Calculated properties

We ran r2SCAN+rVV10 on Mo(C₆H₆)₂ on beta-Si₃N₄ (0001) having 6.0 NH₂/nm² plus 6.0 NH/nm² (coverage 0.67 × 10¹⁴ cm⁻², molecular state) and found that its deformation energy of the surface is 0.01 eV, its deformation energy of the adsorbate is 0.01 eV, its interaction energy of the deformed adsorbate and surface is -0.63 eV and its nonlocal dispersion term of the adsorption energy is -0.42 eV. When a Si dangling bond (backed by three O) near the interface of SiO2 on Si(001) (model 2) (2.6 Å into the amorphous SiO2 from interface 1, total charge 0, reaction: Si-H → bare Si + H on a nearby anion) is calculated with RPBE + transition-state theory with a kT/h prefactor (remark: one path at one site in one model; the same calculation in HSE06 missed its lab check), the log10 of the zero-point-corrected forward rate per second (at 125 °C) is -28.2 and the log10 of the zero-point-corrected forward rate per second (at 400 °C) is -11.2. When an In atom (neighbours O at 2.01, 2.06, 2.16 and 2.22 Å; nearest metal Zn at 3.02 Å; 2.54 Å from the defect) at an O vacancy (charge +2; the missing O was bonded to 3 In; nearest metals In at 2.5 Å, In at 2.5 Å, In at 2.5 Å, In at 3.3 Å and Zn at 3.4 Å) in amorphous In-Ga-Zn-O (In:Ga:Zn = 2:1:2) is calculated with LAK ΔSCF on r2SCAN geometries (remark: not checked against measurements; a learned potential made the glass; includes a lasting rearrangement of the glass; without the cell's charged background, about 0.2 eV higher per unit of positive charge), the core-level In 3d binding-energy shift (relative to its element's mean in the defect-free film) is 0.71 eV. We ran rev-vdW-DF2 on the reaction Ti(N(CH3)2)2(HCl)(NH2)* → Ti(N(CH3)2)2(NH2)* + HCl* on N/Ti-terminated TiN(100) (remark: this method missed its lab check; only an estimate, as no saddle converged; a reactant or product has no intact minimum; further bonds break past the saddle) and found that its activation barrier from the adsorbed reactant is 0.21 eV. When gaseous Ni(CO)2(OH2) (name: aquadicarbonylnickel) is calculated with ωB97M-V//ωB97X-D3(BJ), the C 2p share of the extra electron's orbital in the fragmented anion is 61 %, the O 2p share of the extra electron's orbital in the fragmented anion is 24 %, the share of the extra electron's orbital in the fragmented anion that lies outside the free atoms' occupied shells is 11 % and the root-mean-square radius of the extra electron's orbital in the fragmented anion is 2.4 Å. When a surface O atom (bonded to Si, and to Zr of the adsorbate; 0.4 Å below the adsorbate-free surface's top heavy atom; one of 2 alike) beside the adsorbed product of the step O-H* + O-Zr(NMe2)3* → (O)2Zr(NMe2)2* + HNMe2 (earlier: Zr(NMe2)4 binds at O-H and loses NMe2 as HNMe2) on amorphous SiO₂ with 4.1 OH groups/nm² (areal coverage of 0.69 per square nanometer) is calculated with r2SCAN+rVV10 (remark: one small patch, and a learned potential made the glass; the surface is metastable, as it has a lower form; the product may have lower forms), the bond length O-Si is 1.60 Å and the bond length O-Zr (to the adsorbate) is 2.03 Å. We ran rev-vdW-DF2 on the step in which adsorbed CHCHC(O)CHCHC and adsorbed O react to give adsorbed CCHCHC(O)CHC and adsorbed OH on Mo(110) and found that its C-H distance in the transition state (breaking bond) is 1.58 Å, its H-O distance in the transition state (forming bond) is 1.18 Å, its magnitude of the transition state's imaginary frequency (rigid slab) is 1305 cm-1, its net Bader charge on the adsorbate in the transition state is -3.28 e and its zero-point correction to the forward barrier is -0.09 eV. When (Ru_MoV_S) pair in suspended monolayer 2H-MoS₂ is calculated with rev-vdW-DF2 (remark: not checked against measurements), the binding energy (positive if they attract) (between neutral defects) is 1.54 eV. We ran r2SCAN + a Boltzmann size-effect model on tetragonal YC2 [I4/mmm] ((111) top surface, current in that plane and perpendicular to [1-10], single crystal with fully diffuse surfaces) (remark: not checked against measurements; its bulk resistivity comes from a calculation that missed its lab check) and found that its square-wire resistivity at 295 K (5 nm wide) is 25.8 μΩ cm, its square-wire resistivity at 295 K (10 nm wide) is 18.3 μΩ cm and its square-wire resistivity at 295 K (20 nm wide) is 14.5 μΩ cm. When aqueous Si-O scission with F⁻ as the etching species (SiF₃-OSiH₃ cluster for SiO₂) (with 3 extra explicit water molecules and 1 M etchant, via an associative route) is calculated with ωB97M-V/SMD//B3LYP-D4 (remark: this method missed its lab check), the Gibbs energy of the reactant complex relative to the separated reactants (25 °C) is 46.1 kJ/mol, the Gibbs energy of the first intermediate relative to the separated reactants (adduct, 25 °C) is -30.8 kJ/mol, the Gibbs energy of the second transition state relative to the separated reactants (Si-O forms, 25 °C) is -14.5 kJ/mol, the Gibbs energy of the second intermediate relative to the separated reactants (adduct, 25 °C) is -30.3 kJ/mol, the Gibbs energy of the third transition state relative to the separated reactants (3 H transfers, 25 °C) is 8.8 kJ/mol and the Gibbs energy of the third intermediate relative to the separated reactants (adduct, 25 °C) is -8.0 kJ/mol. When Mo at the symmetric tilt GB in hcp Ru with boundary plane (10-13) and tilt axis [1-210] (1.5 solute atoms/nm²) is calculated with RPBE (remark: the same calculation in r2SCAN missed its lab check), the segregation energy from its most stable site in bulk Ru (negative if bound) (most stable site) is -0.23 eV. We ran r2SCAN+rVV10 on the etch step (*N)2(*NH)GaCl → the surface without it + GaCl(g) (GaCl leaving; once the site has reacted with 1 HCl) on unpassivated GaN(10-10) surface (in-plane cell area of 0.99 nm²) (remark: not checked against measurements; it's only for a move to another site) and found that its reaction energy (to the adsorbed products, before desorption) is 3.51 eV. When gaseous SnH2(vinyl) (name: dihydrido(vinyl)tin) is calculated with ωB97M-V//ωB97X-D3(BJ), the Sn 5p share of the extra electron's orbital in the relaxed anion is 62 %, the Sn 5s share of the extra electron's orbital in the relaxed anion is 21 %, the H 1s share of the extra electron's orbital in the relaxed anion is 11 %, the C 2p share of the extra electron's orbital in the relaxed anion is 4 % and the root-mean-square radius of the extra electron's orbital in the relaxed anion is 1.9 Å. When gaseous WH2Cl4⁺ (doublet, rearranged, cation of: tetrachlorodihydridotungsten) is calculated with ωB97X-D3(BJ), the zero-point energy is 0.539 eV, the lowest harmonic wavenumber is 78 cm-1 and the highest harmonic wavenumber is 4223 cm-1. We ran DFT (r2SCAN) on V_O with 2 added F near the a-HfO₂/a-SiO₂ interface (a-HfO₂ side of interface 1, d = 0.3 Å) (remark: one site in one model; a lower structure may be missing; not checked against measurements) and found that its passivation reaction energy (negative if exothermic) exchanging atoms with F2 molecules (Fermi level at mid-gap of amorphous HfO2) is -9.27 eV and its passivation reaction energy (negative if exothermic) from 2 HF, releasing H2 (Fermi level at mid-gap of amorphous HfO2) is -3.64 eV. When nitrogen substituting for oxygen in amorphous InGaZnO₄ with a low density of 5.53 g/cm³ (O site originally coordinated by Ga (1.88 Å) and three Zn (1.96, 2.03, 2.12 Å), EF at the CBM, referenced to ½N₂ and ½O₂) is calculated with hybrid DFT (HSE06) (remark: a learned potential made the glass; not checked against measurements, and a related check on crystals missed; one site in one model; includes a lasting rearrangement of the glass), the formation energy (charge +1) is 4.93 eV.